[r2SCAN meta-GGA] Er6MnTe2 (P-62m), (11-20) surface: surface energy = 0.89 J/m²
[r2SCAN meta-GGA] BN2Zr4 (No. 63): energy of formation = -1.35 eV per atom
[r2SCAN+U] Fe4O5 (No. 63): density = 5.58 g/cm³, energy above competing phases = 68 meV/atom
[r2SCAN+rVV10] Cl3NSc3 (No. 148): density = 3.24 g/cm³, energy above competing phases = 28 meV/atom, cohesive energy = 5.18 eV/atom, states at Fermi level = 0.33 per eV per atom
[r2SCAN meta-GGA] CeCu4Ga4Al4 (I4/mmm): shear modulus = 59 GPa, Young's modulus = 150 GPa
[DD-RSH-CAM with spin-orbit coupling] ordered Mg0.5Cd0.5Te (No. 115): theoretical excess of the least direct gap over the band gap by DD-RSH-CAM = 0.00 eV
[optB86b-vdW] 3R-CS2Ta2: energy of formation = -1.02 eV per atom
[PBEsol+U, on the structure from r2SCAN, of the electrons alone, at long wavelengths] CdCrInS4 (No. 74): birefringence = 0.065, refractive index = 2.879
[r2SCAN+U] FeO6SbZr (No. 149): volume = 11.6 Å³ per atom
[r2SCAN meta-GGA] Pd3SrZn2 (No. 191): energy of formation = -0.68 eV per atom
[GGA-PBEsol] ZrGeSb (P4/nmm): bulk modulus = 110 GPa
[strained cells' stresses (r2SCAN+rVV10)] ordered Mg0.2Zn0.8Se (No. 82), temperature: 900, bands: hse06, carriers: electrons, doping: 19: longitudinal modulus, as AMSET was given it = 99 GPa
[Boltzmann equation in r2SCAN+rVV10] Te3ThTl2 (No. 12): share of the lattice thermal conductivity that is tunnelling between modes at 300 K by the Boltzmann equation in r2SCAN = 13.86 %, ratio of the best direction's lattice thermal conductivity to the worst's at 300 K by the Boltzmann equation in r2SCAN = 1.37, lattice thermal conductivity in its worst direction at 300 K by the Boltzmann equation in r2SCAN = 0.64 W/(m K), mean width of the phonons, as a share of their frequency, at 300 K by the Boltzmann equation in r2SCAN = 3.99 %, mean lattice thermal conductivity at 300 K by the Boltzmann equation in r2SCAN = 0.75 W/(m K)
[r2SCAN+D4] ordered GeSe0.5S0.5 (No. 26): lattice thermal conductivity along a at 300 K by the Boltzmann equation in r2SCAN = 9.67 W/(m K), lattice thermal conductivity along b at 300 K by the Boltzmann equation in r2SCAN = 3.47 W/(m K), lattice thermal conductivity along c at 300 K by the Boltzmann equation in r2SCAN = 1.62 W/(m K), share of the heat-carrying phonons' scattering that is by four-phonon collisions at 300 K by the Boltzmann equation in r2SCAN = 11.0 %, free path beyond which half of the heat is carried at 300 K by the Boltzmann equation in r2SCAN = 29.5 nm, mean lattice thermal conductivity with one isotope of each element at 300 K by the Boltzmann equation in r2SCAN = 5.15 W/(m K)
[r2SCAN meta-GGA] CaFe2O4-type CaGa2O4: shear modulus = 103 GPa, Young's modulus = 261 GPa
[r2SCANh, of the electrons alone, at long wavelengths] BeS4Zn3 (No. 121): birefringence = 0.005, refractive index = 2.264